Simulation summary

ZrMoN (P4/nmm, #129) (-1% strain applied along the [110] axis) was studied in HSE06, where its computed band gap equals 0.0 eV. Within rVV10, Pd3SeS5 (R3, #146) is found to have a volume of 19 Å³/atom. L12 Pt3Sn (Pm-3m, #221) (+2% equibiaxial strain in (001), other strain components zero) was studied in HSE06, where its density of states within about 0.2 eV of the Fermi level equals 0.224 states/eV per atom, its mean Fermi velocity equals 3.574 10⁵ m/s, its energy relative to the unstrained cell equals 18.02 meV/atom and its mean in-plane stress, positive in tension equals 8.479 GPa. AlZr6Sn (P-6m2, #187) was studied in HSE06 (remark: doubtful: it includes the strain energy of another functional's geometry), where its energy of formation equals -0.3 eV/atom. Within HSE06, ScB4N5 (I-4m2, #119) is found to have a lowest optical phonon at the zone centre (negative if imaginary) of -97.84 cm⁻¹. LiCdIrH6 (F-43m, #216) was studied in HSE06, where its volume equals 9 Å³/atom. Within TASK, ScIn3Se6 (R3, #146) is found to have a hole mass (harmonic mean over directions) of 0.816 m_e. Within PET-MAD-S 1.6 (machine-learned potential), MgVGe (P4/nmm, #129) (remark: without LO-TO splitting) is found to have a top optical phonon of 309 cm-1.